Simulation summary

| Crystal | Space group | Method | Result |
|---|---|---|---|
| pyrite-type plumbic oxide | - | Boltzmann equation in r2SCAN | r2SCAN BTE coherent share of κ_lat at 300 K 8.00 %; mean phonon Γ/ω (r2SCAN, 300 K) 2.8 % |
| Bi₃InTe₆ | R3m | Boltzmann equation in r2SCAN+rVV10 | r2SCAN BTE coherent share of κ_lat at 300 K 17.83 %; average phonon broadening relative to mode frequency at 300 K from the BTE with the r2SCAN functional 4.66 %; isotropic average of the lattice thermal conductivity tensor at 300 K (Boltzmann transport, r2SCAN meta-GGA) 0.74 W/(m K) |
| MgCd₄O₅ | I4̄ | Boltzmann equation in r2SCAN | r2SCAN BTE coherent share of κ_lat at 300 K 1.93 %; κL anisotropy (max/min) at 300 K from the r²SCAN phonon BTE 1.26; r2SCAN BTE phonon thermal conductivity κph in the direction of poorest heat conduction at 300 K 6.60 W/(m K); average phonon broadening relative to mode frequency at 300 K from the BTE with the r2SCAN functional 1.31 %; lattice thermal conductivity (κxx + κyy + κzz)/3 at 300 K in r2SCAN 7.75 W/(m K) |
| Ag2Al2TeS3 | C2 | Boltzmann equation in r2SCAN | r2SCAN BTE coherent share of κ_lat at 300 K 17.53 %; κL anisotropy (max/min) at 300 K from the r²SCAN phonon BTE 1.14; r2SCAN BTE phonon thermal conductivity κph in the direction of poorest heat conduction at 300 K 0.74 W/(m K); average phonon broadening relative to mode frequency at 300 K from the BTE with the r2SCAN functional 4.66 %; isotropic average of the lattice thermal conductivity tensor at 300 K (Boltzmann transport, r2SCAN meta-GGA) 0.78 W/(m K); isotropically averaged lattice contribution to the thermal conductivity for a crystallite size of 20 nm at 300 K (DFT, r2SCAN) 0.52 W/(m K) |